DFT results

isolated slab with 6 metal-atom layers built from bulk P42/nmc HfO2 in the (001) orientation, indexed using lattice parameters 3.6, 3.6 and 5.2 Å, applied biaxial strain of +1.5%, nothing adsorbed
functional: PBEsol on r²SCAN+rVV10 geometries
remark: not checked against measurements; it may have no barrier to the lower form; only metastable
E_surf (mean of both faces, relative to the equally strained crystal): 1.35 J/m^2
energy relative to the unstrained bulk monoclinic (P21/c) phase: 529.4 meV per cation
absolute vacuum-level difference between the two surfaces: 0.00 eV